Calculated properties

Q: What does HSE give for Cu1 Ir1 (space group Pm3̄m)?
A: The calculated bandgap energy is 0.0 eV.

Task: estimate the HSE result for Ge1 Li1 Na1 O6 Te1 (space group R3) (+1% biaxial strain in the (0001) plane).
Answer: electron band mass 0.47 m_0

Q: What does RPA@PBEsol give for iron arsenide (FeAs) (space group I4₁md) (remark: doubtful: it includes the strain energy of another functional's geometry)?
A: The enthalpy of formation is 0.0 eV per atom.
Experiment gives FeAs (westerveldite, Pnma) a formation enthalpy of -43.51 kJ/mol (298.15 K).

Task: estimate the DFT-LDA result for Na3 Os1 S4 (space group I4/mmm).
Answer: calculated bandgap energy 0.0 eV

Q: What does mBJ give for Cu3 Nb1 Se3 Te1 (space group R3m)?
A: The electron band mass is 1.19 m_0.

Task: estimate the PBEsol+DMFT result for Fe1 Ni6 Zn1 (space group P4/mmm).
Answer: largest local d moment surviving at long times in the paramagnet 2.395 μB and instantaneous d-shell moment (maximum over sites) 2.670 μB

Q: What does HSE give for Ge3 Nb2 Si3 Ti1 (space group C2)?
A: The density of states N(E) averaged over approximately EF ± 0.2 eV is 0.205 states/eV per atom.

Q: What does OFR2 give for Al2 Ga3 P4 Sb1 (space group Imm2) (+4.5% biaxial strain in the (001) plane)?
A: The electron band mass is 0.17 m_0.

Task: estimate the rev-vdW-DF2 result for NbSeS (space group R-3m).
Answer: volume 21 Å³/atom

Task: estimate the vdW-DF-cx result for Ta3 Zn1 (space group Pm3̄n) (remark: doubtful).
Answer: density of states N(E) averaged over approximately EF ± 0.2 eV 1.286 states/eV per atom

Task: estimate the BEEF-vdW result for Se6 Sn1 Zr2 (space group P3̄1m).
Answer: minimum optical phonon frequency ω_min at the Γ point (imaginary modes negative) 33.13 cm⁻¹

Task: estimate the r²SCAN result for Ba2 Fe1 H6 (space group Fm3̄m).
Answer: enthalpy of formation -0.5 eV per atom